Calculated properties

RPBE run on SiO2/Si0.75Ge0.25(001) strained to Si, Si dangling bond (backed by two Si and one Ge, a model of the Pb1 centre) near the interface, 1.0 Å into the Si0.75Ge0.25 from interface 1, total charge 0, reaction: Si• + H2S → Si-SH + H (remark: one path at one site in one model; an end point may not be fully relaxed; not checked against measurements) finished: initial-state energy on the reaction path, measured from the bare neutral dangling bond and isolated H2S = 0.87 eV, TS energy referenced to the separated reactants, neutral dangling bond and gas-phase H2S = 2.72 eV